{"compound": "theta-aluminum(III) oxide", "system": "oxygen–aluminum divacancy (V_O–V_Al), charge +1, spin 1, on the Al site with 4 O at a mean 1.77 Å and the O site with 3 Al at a mean 1.83 Å, about C1 symmetry, nucleus: Al with 6 O at 1.85 to 1.99 Å, 1.89 Å from the atom with the most spin, mean of 2 alike", "method": "HSE06", "remark": "the isotropic part lacks core polarization", "aluminum-27 A-tensor principal value closest to zero [MHz]": -10.9, "intermediate-magnitude principal value of the ²⁷Al hyperfine tensor [MHz]": -12.6, "largest-magnitude principal component of A(²⁷Al) [MHz]": -12.8}
{"compound": "AlN (aluminium nitride)", "system": "germanium at the nitrogen position, charge +1, spin 1, about Cs symmetry, nucleus: Al with 3 N at 1.84 to 1.87 Å and 1 Ge at 2.32 Å, 2.32 Å from the atom with the most spin, mean of 2 alike", "method": "HSE06", "remark": "the isotropic part lacks core polarization", "aluminum-27 A-tensor principal value closest to zero [MHz]": 22.6, "intermediate-magnitude principal value of the ²⁷Al hyperfine tensor [MHz]": 23.2, "largest-magnitude principal component of A(²⁷Al) [MHz]": 48.0}